Compound; Case; Method; Remark; Si–C bond length [Å]; Silicon–silicon bond length to the surface [Å]; Height above the topmost non-hydrogen atom of the adsorbate-free surface [Å]
4H-SiC(0001) with a full monolayer of hydrogen atop the surface silicon atoms; "Si atom (in C3H9Si; bonded to 3 C, and to Si of the surface) of the adsorbed product of the step Si-H* + SiMe3(NMe2) → Si-SiMe3* + HNMe2, coverage 1.02 per nm²"; r²SCAN+rVV10; the product may have lower forms; 1.88; 2.49; 2.6